Simulation summary

bare CoSi2(111), ending in a Si-Co-Si trilayer, surface Co atom (bonded to 7 Si, and to In of the adsorbate; 0.6 Å below the adsorbate-free surface's top heavy atom; one of 3 alike) beside reacted InMe3 (split into CH3In (on Co and Si), CH3 (on Co and Si) and CH3 (on Si)), coverage 0.91 per nm²
functional: RPBE ΔSCF on r2SCAN+rVV10 geometries
remark: its lab check passed, but had no case like this; its calibration, in a metal, may not carry over; other products may be lower
Co 2p3/2 BE (vs. E_F, one-point calibration to experiment): 778.38 eV

bare Co(0001), surface Co atom (bonded to 9 Co, and to Al of the adsorbate; level with the adsorbate-free surface's top heavy atom; one of 3 alike) beside the adsorbed product of the step AlMe3 → AlMe2* + Me*, coverage 1.19 per nm²
functional: PBEsol ΔSCF on r2SCAN+rVV10 geometries
remark: its lab check passed, but had no case like this; its calibration, in a metal, may not carry over; the product may have lower forms; about the mean of a spin-split line
Co 2p3/2 BE (vs. E_F, one-point calibration to experiment): 778.20 eV

Al2O3(0001) (α phase, clean surface), Co atom (bonded to 5 C and Co, and to Al of the surface) of intact adsorbed dicobalt hexacarbonyl tert-butylacetylene, θ = 0.73 nm⁻²
functional: r2SCAN ΔSCF on r2SCAN+rVV10 geometries
remark: its lab check passed, but had no case like this; its calibration, in a metal, may not carry over; a bond of the surface opens; less sure, as electrons probably drifted into a level that the hole pulls down; less sure for a transition metal in a compound
Co 2p3/2 binding energy (referenced to the vacuum level of the adsorbate-free surface, calibrated to one measured line): 786.96 eV